Calculated properties

## melt-quenched amorphous InGaZnO<sub>4</sub> (quench rate 270 K/ps), O atom (bonded to 2 Ga and 1 Zn; 3.40 Å from the defect) at interstitial H (charge -1; as H on metal; nearest metals Ga at 1.6 Å, Zn at 2.5 Å, Zn at 2.8 Å, Ga at 3.1 Å and Ga at 3.2 Å)
r2SCAN results
remark: such values missed their lab check; a learned potential made the glass; usually not the lowest form at this charge
oxygen-17 quadrupolar coupling C_Q: 5.96 MHz
electric field gradient asymmetry parameter: 0.63